Simulation summary

crystal	system	theory	remark	segregation energy at the most stable site, relative to a substitutional site in bulk Cu (negative = favorable segregation) [eV]
zirconium impurity at the CSL Σ9 (114)[1-10] symmetric tilt boundary in fcc copper	area per solute atom of 1.08 nm²	r²SCAN	this method missed its lab check	-0.95